Calculated properties

compound	functional	remark	reaction energy relative to isolated adsorbed species, without coadsorbate interactions [eV]
H loss from cyclic CH2CH2CH2CH2CH2* to cyclic CH2CH2CH2CH2CH* and adsorbed H on Si-terminated CoSi2(111)	rev-vdW-DF2	not checked against measurements	-0.16
the reaction H2* + O* → OH* + H* on Ru(10-15)	rev-vdW-DF2	not checked against measurements	-0.28